r²SCAN+rVV10 predicts that a-Sb40Te60 (at.%) (remark: a learned potential made the glass; this method failed its lab check; its conductivities tend to be low) has a Allen-Feldman thermal conductivity at 300 K of 0.164 W/(m K) and a thermal diffusivity at 300 K of 0.143 mm²/s.

DFT-r2SCAN gives a-(SiO2)0.876(Y2O3)0.124 (remark: a learned potential made the glass) a formation energy of -3.083 eV/atom.

r²SCAN+rVV10 predicts that a-Si70N30 (2.320 g/cc) (remark: a learned potential made the glass) has a Cahill-Pohl minimum thermal conductivity at 300 K of 1.2 W/(m K), a Cahill-Pohl minimum thermal conductivity at high temperature of 1.5 W/(m K), a longitudinal speed of sound of 7.99 km/s and a transverse speed of sound of 4.83 km/s.

r²SCAN with HSE06's shift predicts that amorphous Si59Al26Mg15 oxide (remark: a learned potential made the glass) has a calculated Tauc gap of 6.224 eV and a refractive index at 633 nm of 1.545.

DFT-r2SCAN predicts that a C dopant on an O site (C_O) in a-Al42.86N14.29O42.86 (at.%) (⟨…⟩ over sites) (remark: the same calculation in HSE06 failed its lab check in oxides; a learned potential made the glass) has a transition level above valence band (0/-2) of 2.08 eV and a transition level above valence band (+2/-1) of 1.47 eV.

r²SCAN+rVV10 gives a-(SiO2)0.606(B2O3)0.187(Al2O3)0.103(GeO2)0.103 (remark: a learned potential made the glass; this method failed its lab check; its conductivities tend to be low) a Allen-Feldman thermal conductivity at 300 K of 0.738 W/(m K) and a thermal diffusivity at 300 K of 0.432 mm²/s.

r²SCAN+rVV10 gives a-Ge49Se51 (remark: a learned potential made the glass) a mean Born charge (Ge) of 2.16 e and a mean Born charge (Se) of -2.08 e.

r²SCAN+rVV10 predicts that a-(TiO2)0.718(Nb2O5)0.282 (remark: a learned potential made the glass) has a harmonic heat capacity (500 K) of 0.683 J/(g K) and a harmonic heat capacity (600 K) of 0.709 J/(g K).

r²SCAN+rVV10 predicts that a-(GeO2)0.77(SiO2)0.16(Bi2O3)0.07 (remark: a learned potential made the glass; the cells have voids) has a harmonic heat capacity (500 K) of 0.544 J/(g K) and a harmonic heat capacity (600 K) of 0.569 J/(g K).

r²SCAN+rVV10 predicts that a-(Al2O3)0.271(ZrO2)0.542(Ga2O3)0.118(TiO2)0.069 (remark: a learned potential made the glass) has a harmonic heat capacity (100 K) of 0.194 J/(g K), a harmonic heat capacity (150 K) of 0.315 J/(g K), a harmonic heat capacity (200 K) of 0.414 J/(g K), a harmonic heat capacity (250 K) of 0.491 J/(g K), a harmonic heat capacity (300 K) of 0.550 J/(g K) and a harmonic heat capacity (400 K) of 0.626 J/(g K).

r²SCAN+rVV10 gives amorphous Ge26Se61S13 (remark: a learned potential made the glass) a harmonic heat capacity (500 K) of 0.341 J/(g K) and a harmonic heat capacity (600 K) of 0.344 J/(g K).

DFT-r2SCAN gives amorphous As42S58 (remark: a learned potential made the glass) a static dielectric constant of 8.688.

r²SCAN+rVV10 predicts that a-Si0.92B0.08O0.149N1.207 (remark: a learned potential made the glass) has a density of 2.970 g/cm³, a Young's modulus of 236.902 GPa, a mean coordination of the cations of 3.976, a mean bond length of 1.717 Å and a formation energy of -1.227 eV/atom.

r²SCAN+rVV10 gives a-(ZnO)0.58(SnO2)0.24(MgO)0.18 (remark: a learned potential made the glass) a mean Born charge (Mg) of 2.07 e, a mean Born charge (O) of -2.04 e, a mean Born charge (Sn) of 3.86 e and a mean Born charge (Zn) of 2.10 e.

r²SCAN+rVV10 predicts that a-(ZrO2)0.617(La2O3)0.235(SiO2)0.148 (remark: a learned potential made the glass) has a harmonic heat capacity (100 K) of 0.180 J/(g K), a harmonic heat capacity (150 K) of 0.267 J/(g K), a harmonic heat capacity (200 K) of 0.332 J/(g K), a harmonic heat capacity (250 K) of 0.379 J/(g K), a harmonic heat capacity (300 K) of 0.413 J/(g K) and a harmonic heat capacity (400 K) of 0.456 J/(g K).

DFT-r2SCAN gives a-Ge38Sb11Se51 (remark: a learned potential made the glass) a static dielectric constant of 19.466.

r²SCAN with HSE06's shift gives a-(GeO2)0.458(B2O3)0.205(SiO2)0.337 (remark: a learned potential made the glass) a calculated Tauc gap of 6.314 eV and a refractive index at 633 nm of 1.510.

r²SCAN with HSE06's shift gives a-(HfO2)0.756(ZrO2)0.207(La2O3)0.036 (remark: a learned potential made the glass) a calculated Tauc gap of 5.359 eV and a refractive index at 633 nm of 2.081.

r²SCAN+rVV10 predicts that a-(Ta2O5)0.65(Al2O3)0.35 (remark: a learned potential made the glass) has an electronic dielectric constant of 3.79 and a static dielectric constant of 15.6.

r²SCAN+rVV10 predicts that a-Si0.95Ca0.05O0.134N1.21 (remark: a learned potential made the glass) has a density of 2.956 g/cm³, a Young's modulus of 217.594 GPa, a mean coordination of the cations of 4.128, a mean bond length of 1.802 Å and a formation energy of -1.256 eV/atom.

r²SCAN with HSE06's shift predicts that a-(In2O3)0.587(SiO2)0.413 (remark: a learned potential made the glass) has a refractive index at 633 nm of 1.946.

DFT-HSE06 predicts that a-Ge35S65 (remark: a learned potential made the glass) has a calculated gap without tail states of 2.904 eV.

r²SCAN+rVV10 gives a-(ZnO)0.53(SnO2)0.47 (remark: a learned potential made the glass; this method failed its lab check; its conductivities tend to be low) a Allen-Feldman thermal conductivity (100 K) of 0.453 W/(m K), a Allen-Feldman thermal conductivity (150 K) of 0.600 W/(m K), a Allen-Feldman thermal conductivity (200 K) of 0.701 W/(m K), a Allen-Feldman thermal conductivity (250 K) of 0.770 W/(m K), a Allen-Feldman thermal conductivity (400 K) of 0.878 W/(m K) and a Allen-Feldman thermal conductivity (500 K) of 0.910 W/(m K).

r²SCAN with HSE06's shift predicts that a-(HfO2)0.671(La2O3)0.22(SiO2)0.11 (remark: a learned potential made the glass) has a calculated Tauc gap of 5.610 eV and a refractive index at 633 nm of 2.016.